compound; space group; system; theory; remark; result
Ti₃Zn₂Al; Cmmm; -; DFT (r2SCAN); -; "mass per unit volume 5.393 g/cm³; average nearest-neighbor distance 2.783 Å; length of lattice vector a 3.980 Å; b-axis lattice constant 11.95 Å; lattice parameter c 3.901 Å; average nearest-neighbor distance at the 12-coordinate Al site 2.798 Å"
Zr₂PtAl₃; P3m1; on the lattice of Ti2PtAl3; DFT-PBEsol; without LO-TO splitting; highest-frequency Γ mode without LO–TO splitting 433 1/cm
PbSn₅Se₆; C2/m; -; PET-MAD-S 1.6 (machine-learned potential); -; V/N 28 Å3/atom
CuAl3; P-3m1; -; vdW-DF-cx; -; "DOS within ~0.2 eV of E_F 0.306 states/eV per atom; ⟨v_F⟩ 10.92 10⁵ m/s"
ordered Ga₀.₈Al₀.₂As₀.₆Sb₀.₄; R3m; -2.4% biaxial strain in the (10-10) plane; PET-OMAD-S+D3(BJ) (machine-learned potential); -; "E_strained − E_unstrained 10.57 meV atom⁻¹; mean biaxial stress (tension positive) -2.975 GPa"
Cu₂CdSiSe₂Te₂; C2; -; WC; -; theoretical E_gap 0.3 eV
Ti₂WNi; Fm-3m; +0.5% uniaxial strain along [001]; DFT-PBEsol; -; "DOS within ~0.2 eV of E_F 0.490 states/eV per atom; ⟨v_F⟩ 3.097 10⁵ m/s; E_strained − E_unstrained 0.251 meV atom⁻¹; σ (uniaxial, tension positive) 1.101 GPa"
KBO₂; I-42d; -; DFT-PBEsol; -; "stiffness matrix element C13 103.7 GPa; stiffness matrix element C33 219.5 GPa; stiffness matrix element C44 36.89 GPa; Poisson's ratio from the Hill-averaged bulk and shear moduli 0.323; longitudinal wave velocity of the polycrystalline aggregate 8.301 km s⁻¹; v_t (polycrystal) 4.242 km s⁻¹"
BaSc2Te4; Cccm; on the lattice of BaIn2Te4; WC; -; theoretical E_gap 1.5 eV
Au4Al3; I4/mmm; -; hybrid DFT (HSE06); -; V/N 16 Å3/atom
delta′-NbN; -; at 5 GPa; DFT-PBEsol; without LO-TO splitting; highest-frequency Γ mode without LO–TO splitting 677 1/cm
In₂B₃P₄As; R3m; -; r2SCAN+D3(BJ); -; V/N 17 Å3/atom
ordered Sr₀.₅Ca₀.₅Br; R-3m; -3% uniaxial strain along [1-100]; BLYP; without LO-TO splitting; highest-frequency Γ mode without LO–TO splitting 173 1/cm
CsBrF₂; R-3m; -0.75% biaxial strain in the (0001) plane; vdW-DF-C09; -; "E_strained − E_unstrained 0.304 meV atom⁻¹; mean biaxial stress (tension positive) -0.318 GPa"
Rb₃CdH₅; I4/mcm; on the lattice of Cs3CdH5; HISS; -; theoretical direct gap E_g,dir 4.613 eV
TiCrRu₅Ir; Amm2; at 8 GPa; DFT-PBEsol; without LO-TO splitting; highest-frequency Γ mode without LO–TO splitting 263 1/cm
kotulskite (PdTe); P63/mmc; +1.2% biaxial strain in the (10-10) plane; DFT-PBEsol; -; "DOS within ~0.2 eV of E_F 0.509 states/eV per atom; ⟨v_F⟩ 5.812 10⁵ m/s; orientationally averaged unscreened plasma frequency 5.837 eV; ⟨ρλ⟩ (orientational average) 10.53 10⁻¹⁶ Ω m²; E_strained − E_unstrained 2.183 meV atom⁻¹; mean biaxial stress (tension positive) 1.345 GPa"
LuTiSbO₆; P312; -; DFT-PBEsol; without LO-TO splitting; highest-frequency Γ mode without LO–TO splitting 671 1/cm
GaBAs₂; R3m; at 7.5 GPa; DFT (r2SCAN); -; lowest Γ-point phonon frequency excluding acoustic modes (imaginary reported as negative) 82.26 1/cm
Cs₂SnHgCl₆; R-3; on the lattice of Cs2SnHgBr6; DFT (r2SCAN); "doubtful; without LO-TO splitting"; highest-frequency Γ mode without LO–TO splitting 180 1/cm
Ba₂CaB₂Se₄S₂; P-1; -; DFT (r2SCAN); -; "lowest Γ-point phonon frequency excluding acoustic modes (imaginary reported as negative) 43.38 1/cm; one-third of the trace of the high-frequency dielectric tensor 4.914; static refractive index n(0) averaged over directions 2.217"
Si₅C₃; R3m; +2% uniaxial strain along [0001]; DFT-PBEsol; without LO-TO splitting; highest-frequency Γ mode without LO–TO splitting 847 1/cm
ordered RbVBr₀.₅Cl₂.₅; Amm2; -; DFT (r2SCAN); "not the ground state; doubtful: the run may have ended in a false, metastable or unconverged electronic or spin state"; V/N 26 Å3/atom
TaV₂SiC₄; P3m1; -; DFT-PBEsol; -; ΔH_f 0.1 eV per atom
ordered CsNa₁.₅Li₀.₅As; Pm; -; DFT-PBEsol; doubtful: the gap is so narrow that the bands may be inverted; hole eff. mass (directional harmonic avg.) 0.944 mₑ
RbCdIrBr₅Cl; P1; -; hybrid DFT (HSE06); -; "mass per unit volume 4.425 g/cm³; average nearest-neighbor distance 2.565 Å; length of lattice vector a 6.812 Å; b-axis lattice constant 6.829 Å; lattice parameter c 7.624 Å; mean bond length at the Cl site for 2-fold coordination 2.519 Å"
GaB5P6; P31m; -; hybrid DFT (HSE06); -; theoretical E_gap 1.7 eV
TlCuAgInCl₆; R3; -; DFT (r2SCAN); -; "mass per unit volume 4.134 g/cm³; average nearest-neighbor distance 2.469 Å; length of lattice vector a 6.719 Å; mean bond length at the Cu site for 3-fold coordination 2.242 Å; mean bond length at the Ag site for 3-fold coordination 2.697 Å"
LaAgSb₂; P4/nmm; -; hybrid DFT (HSE06); -; lowest Γ-point phonon frequency excluding acoustic modes (imaginary reported as negative) -31.68 1/cm
VRhZn; P4/nmm; -3% biaxial strain in the (001) plane; DFT-PBEsol; -; theoretical E_gap 0.0 eV
ZrSiC₂; P6₃mc; -0.75% biaxial strain in the (0001) plane; DFT (r2SCAN); -; "E_strained − E_unstrained 1.600 meV atom⁻¹; mean biaxial stress (tension positive) -2.530 GPa"
RhCu₂Ga; P4/mmm; +3% uniaxial strain along [110], other dimensions held; DFT (LDA); -; "DOS within ~0.2 eV of E_F 0.236 states/eV per atom; ⟨v_F⟩ 6.489 10⁵ m/s; E_strained − E_unstrained 10.78 meV atom⁻¹; σ (uniaxial, tension positive) 9.090 GPa"